Calculated properties

Calculations on LiIn2AsSe2 in I-4m2 with r2SCAN+rVV10 shifted to the HSE06 gap yield a calculated onset–gap separation (E_onset − E_gap) of 0.06 eV, an E_onset (direct absorption, α = 10/μm) of 2.67 eV, a direct absorption coefficient at 589 nm of 4.8 per μm and a theoretical maximum power conversion efficiency of a 0.5 μm thick solar cell from direct absorption of 29.5 %.
Calculations on Re2EuO8 in P-3m1 with r2SCAN+rVV10 yield a Eu-site Vzz of 10.2 ×10²¹ V/m², an asymmetry parameter η of the Eu EFG tensor of 0.00, an absolute value of the nuclear quadrupole coupling constant of europium of 222 MHz, a highest-frequency Eu NQR line of 66.7 MHz, a Re-site Vzz of 12.7 ×10²¹ V/m² and an asymmetry parameter η of the Re EFG tensor of 0.00.